CuIn2PS2 [#119]; r²SCAN (remark: no self-trapped carrier was found); self-trapping energy E_ST of a hole 0.00 eV
diopside (CaMgSi2O6) [C2/c]; r²SCAN; self-trapping energy E_ST of a hole 0.915 eV; single-particle level of the hole polaron measured from the VBM 2.33 eV
Sb(BF4)F4 [P21/c]; r2SCAN+rVV10; self-trapping energy E_ST of a hole 2.05 eV; single-particle level of the hole polaron measured from the VBM 4.64 eV
InSnTe [R-3m]; r2SCAN+rVV10 (remark: no self-trapped carrier was found); self-trapping energy E_ST of a hole 0.00 eV